2H-WSe<sub>2</sub>:S (P63/mmc, 6.25% Se-site substitution, [S] = 2.0×10²¹ cm⁻³), layered crystal in bulk form, neutral dopant superlattice, r2SCAN+rVV10 cell parameters of the undoped host, SOC excluded by r2SCAN on r2SCAN+rVV10 geometries (remark: not checked against measurements) -> electron–dopant scattering potential (rms matrix element × cell volume) for states 1.10 Å⁻¹ apart and 0.03 eV from the band edge 3 eV Å³
cubic SrTiO3 (Pm-3m) with Y on 6.25% of the Sr sites (1.0×10²¹ cm⁻³), periodic array of neutral dopants, at the undoped r2SCAN lattice, no spin-orbit coupling by HSE06 on r2SCAN geometries (remark: not checked against measurements; forms that distort the whole host were lower) -> electron–dopant scattering potential (rms matrix element × cell volume) for states 0.80 Å⁻¹ apart and 0.09 eV from the band edge 7 eV Å³
Si-doped cubic SrTiO<sub>3</sub> (Pm-3m) with 6.25% of the Ti sites substituted (1.0×10²¹ cm⁻³), periodic neutral impurities, r2SCAN lattice of the undoped host, spin-orbit coupling neglected by DFT (r2SCAN) (remark: not checked against measurements) -> electron–dopant scattering potential (rms matrix element × cell volume) for states 0.80 Å⁻¹ apart and 0.09 eV from the band edge 51 eV Å³
diamond (Fd-3m) with As on 0.781% of the C sites (1.4×10²¹ cm⁻³), periodic array of neutral dopants, at the undoped r2SCAN lattice, no spin-orbit coupling by LAK on r2SCAN geometries (remark: not checked against measurements) -> electron–dopant scattering potential (rms matrix element × cell volume) for states 0.88 Å⁻¹ apart and 0.00 eV from the band edge 55 eV Å³
S-substituted AlAs (F-43m, As-site dopant fraction 6.25%, dopant concentration 1.4×10²¹ cm⁻³), periodic neutral impurities, r2SCAN lattice of the undoped host, spin-orbit coupling neglected by LAK on r2SCAN geometries (remark: not checked against measurements) -> electron–dopant scattering potential (rms matrix element × cell volume) for states 1.11 Å⁻¹ apart and 0.00 eV from the band edge 37 eV Å³
GaN (P63mc) with In on 2.78% of the Ga sites (1.2×10²¹ cm⁻³), periodic array of neutral dopants, at the undoped r2SCAN lattice, no spin-orbit coupling by LAK on r2SCAN geometries (remark: not checked against measurements) -> electron–dopant scattering potential (rms matrix element × cell volume) for states 0.61 Å⁻¹ apart and 1.21 eV from the band edge 41 eV Å³
Y-substituted InP (F-43m, In-site dopant fraction 6.25%, dopant concentration 1.2×10²¹ cm⁻³), regular array of uncharged dopant atoms, r2SCAN+rVV10-optimized cell of the undoped host, spin-orbit effects omitted by LAK on r2SCAN geometries (remark: not checked against measurements) -> electron–dopant scattering potential (rms matrix element × cell volume) for states 1.07 Å⁻¹ apart and 0.81 eV from the band edge 74 eV Å³
rutile GeO<sub>2</sub> (P42/mnm) with Mo at 6.25% of the Ge positions and a dopant density of 2.2 × 10²¹ /cm³, periodic neutral impurities, r2SCAN lattice of the undoped host, spin-orbit coupling neglected by DFT (r2SCAN) (remark: not checked against measurements) -> electron–dopant scattering potential (rms matrix element × cell volume) for states 0.90 Å⁻¹ apart and 1.89 eV from the band edge 44 eV Å³
ZnSe (F-43m) with Br on 3.12% of the Se sites (6.9×10²⁰ cm⁻³), periodic array of neutral dopants, at the undoped r2SCAN lattice, no spin-orbit coupling by LAK on r2SCAN geometries (remark: not checked against measurements) -> electron–dopant scattering potential (rms matrix element × cell volume) for states 0.55 Å⁻¹ apart and 1.38 eV from the band edge 32 eV Å³
Ce-doped cubic SrTiO<sub>3</sub> (Pm-3m) with 6.25% of the Sr sites substituted (1.0×10²¹ cm⁻³), periodic neutral impurities, r2SCAN lattice of the undoped host, spin-orbit coupling neglected by LAK on r2SCAN geometries (remark: not checked against measurements; forms that distort the whole host were lower) -> electron–dopant scattering potential (rms matrix element × cell volume) for states 0.80 Å⁻¹ apart and 0.09 eV from the band edge 8 eV Å³
P6₃mc phase of GaN with 1.39% of its gallium atoms replaced by boron (6.1×10²⁰ cm⁻³), periodic neutral impurities, r2SCAN lattice of the undoped host, spin-orbit coupling neglected by TASK on r2SCAN geometries (remark: not checked against measurements) -> electron–dopant scattering potential (rms matrix element × cell volume) for states 0.40 Å⁻¹ apart and 0.65 eV from the band edge 34 eV Å³
iodine-doped 2H-WS<sub>2</sub> (P63/mmc) at a doping level of 7.7×10²⁰ atoms/cm³ (2.08% S-site substitution), layered crystal in bulk form, neutral dopant superlattice, r2SCAN+rVV10 cell parameters of the undoped host, SOC excluded by TASK on r2SCAN+rVV10 geometries (remark: not checked against measurements; its carriers are neither clearly free nor bound) -> electron–dopant scattering potential (rms matrix element × cell volume) for states 0.66 Å⁻¹ apart and 0.00 eV from the band edge 67 eV Å³